Calculated properties

Calculations on La₂NiPN (P2₁/m, #11) with r²SCAN yield a states at the Fermi level per eV per atom of its element (La 5d) of 0.32, a states at the Fermi level per eV per atom of its element (La 4f) of 0.036, a states at the Fermi level per eV per atom of its element (Ni 3d) of 0.30, a states at the Fermi level per eV per atom of its element (P 3p) of 0.096 and a states at the Fermi level per eV per atom of its element (N 2p) of 0.080.
Calculations on La₅CoSb₂ (lanthanum cobalt antimonide) (Pbam, #55) with r2SCAN+rVV10 yield a states at the Fermi level per eV per atom of its element (La 5d) of 0.84, a states at the Fermi level per eV per atom of its element (La 4f) of 0.080, a states at the Fermi level per eV per atom of its element (Co 3d) of 0.35, a states at the Fermi level per eV per atom of its element (Sb 5s) of 0.007 and a states at the Fermi level per eV per atom of its element (Sb 5p) of 0.13.
Calculations on DyPdGe (dysprosium palladium germanide) (Imm2, #44) with r²SCAN yield a states at the Fermi level per eV per atom of its element (Dy 5d) of 0.41, a states at the Fermi level per eV per atom of its element (Pd 4d) of 0.21, a states at the Fermi level per eV per atom of its element (Ge 4s) of 0.016 and a states at the Fermi level per eV per atom of its element (Ge 4p) of 0.39.
With r²SCAN, we obtain for Y₂Fe₁₇C₃ (yttrium iron carbide) (R3̄m, #166) a states at the Fermi level per eV per atom of its element (Y 4d) of 0.49, a states at the Fermi level per eV per atom of its element (Fe 3d) of 0.40 and a states at the Fermi level per eV per atom of its element (C 2p) of 0.63.
With r²SCAN, we obtain for Zr5TaZn4 (P4/mmm) a states at the Fermi level per eV per atom of its element (Zr 4d) of 0.66, a states at the Fermi level per eV per atom of its element (Ta 5d) of 1.15 and a states at the Fermi level per eV per atom of its element (Zn 3d) of 0.010.
Calculations on ordered Mg₀.₂₅Zn₀.₇₅Ni (P4/mmm, #123) with r²SCAN yield a states at the Fermi level per eV per atom of its element (Ni 3d) of 0.28 and a states at the Fermi level per eV per atom of its element (Zn 3d) of 0.010.
With r²SCAN, we obtain for NiPdAuSn (F-43m) a states at the Fermi level per eV per atom of its element (Ni 3d) of 0.67, a states at the Fermi level per eV per atom of its element (Pd 4d) of 0.24, a states at the Fermi level per eV per atom of its element (Au 5d) of 0.11, a states at the Fermi level per eV per atom of its element (Sn 5s) of 0.071 and a states at the Fermi level per eV per atom of its element (Sn 5p) of 0.41.
With r²SCAN, we obtain for the Ni-Pt-Cu compound Ni₂Pt₂Cu (Immm, #71) a states at the Fermi level per eV per atom of its element (Ni 3d) of 1.01, a states at the Fermi level per eV per atom of its element (Pt 5d) of 0.67 and a states at the Fermi level per eV per atom of its element (Cu 3d) of 0.31.
Calculations on AlGe (aluminum germanide) (P1̄, #2) with r²SCAN yield a states at the Fermi level per eV per atom of its element (Al 3p) of 0.009, a states at the Fermi level per eV per atom of its element (Ge 4s) of 0.006 and a states at the Fermi level per eV per atom of its element (Ge 4p) of 0.020.
With r2SCAN+rVV10, we obtain for Ba₂La₄Sb₃N₂ (I4/mmm, #139) a states at the Fermi level per eV per atom of its element (Ba 5d) of 0.087, a states at the Fermi level per eV per atom of its element (La 5d) of 0.57, a states at the Fermi level per eV per atom of its element (La 4f) of 0.044, a states at the Fermi level per eV per atom of its element (Sb 5s) of 0.002, a states at the Fermi level per eV per atom of its element (Sb 5p) of 0.075 and a states at the Fermi level per eV per atom of its element (N 2p) of 0.031.
Calculations on VW₃B₄ (vanadium tungsten boride) (Pmm2, #25) with r²SCAN yield a states at the Fermi level per eV per atom of its element (V 3d) of 1.10, a states at the Fermi level per eV per atom of its element (W 5d) of 0.59 and a states at the Fermi level per eV per atom of its element (B 2p) of 0.086.
With r²SCAN, we obtain for the Cu-Bi compound Cu₃Bi (Pm3̄m, #221) a states at the Fermi level per eV per atom of its element (Cu 3d) of 0.088, a states at the Fermi level per eV per atom of its element (Bi 6s) of 0.040 and a states at the Fermi level per eV per atom of its element (Bi 6p) of 0.47.
With r²SCAN, we obtain for the Sc-Ni-In-Sn compound Sc₂NiIn₂Sn₄ (Cmmm, #65) a states at the Fermi level per eV per atom of its element (Sc 3d) of 0.73, a states at the Fermi level per eV per atom of its element (Ni 3d) of 0.35, a states at the Fermi level per eV per atom of its element (In 5s) of 0.055, a states at the Fermi level per eV per atom of its element (In 5p) of 0.28, a states at the Fermi level per eV per atom of its element (Sn 5s) of 0.032 and a states at the Fermi level per eV per atom of its element (Sn 5p) of 0.29.
Calculations on the Mg-Pd-Pt compound Mg₄Pd₃Pt₂ (P3̄m1, #164) with r²SCAN yield a states at the Fermi level per eV per atom of its element (Pd 4d) of 0.20 and a states at the Fermi level per eV per atom of its element (Pt 5d) of 0.16.
Calculations on the Ni-Sn-Bi compound Ni₁₂Sn₃Bi (P4/mmm, #123) with r²SCAN yield a states at the Fermi level per eV per atom of its element (Ni 3d) of 0.30, a states at the Fermi level per eV per atom of its element (Sn 5s) of 0.003, a states at the Fermi level per eV per atom of its element (Sn 5p) of 0.11, a states at the Fermi level per eV per atom of its element (Bi 6s) of 0.008 and a states at the Fermi level per eV per atom of its element (Bi 6p) of 0.24.
With r²SCAN, we obtain for the Ni-Rh compound Ni₃Rh₇ (C2/m, #12) a states at the Fermi level per eV per atom of its element (Ni 3d) of 0.84 and a states at the Fermi level per eV per atom of its element (Rh 4d) of 1.10.